Simulation summary

KNO2 in P21/c, (010) surface, 4.8 Å film by HSEsol → ionization energy 6.37 eV
Sr2CaI6 in C2/m, sheet, 2 layers by LDA → ionization energy 6.93 eV
In$_3$SeF$_7$, neutral vacancy on the F sublattice (site 1 of 3) in a sheet, periodic cell with 33 atoms by HISS (remark: doubtful) → ionization energy 4.32 eV
rhombohedral gallium fluoride, (10-10) slab, 4.3 Å thick by HSE (remark: doubtful: the cells may differ in a second way, such as a distortion that only some of them made, so their differences needn't come from the stated change) → ionization energy 11.69 eV